First-principles data

r²SCAN shifted to the HSE06 gap run on Ra2OsO5(OH) (space group Cm, No. 8) finished: refractive index at long wavelengths = 2.18, electronic permittivity = 4.76, refractive index at 589 nm = 2.27, birefringence at long wavelengths = 0.183, birefringence at 589 nm = 0.244, onset of direct absorption at 1 per μm = 1.47 eV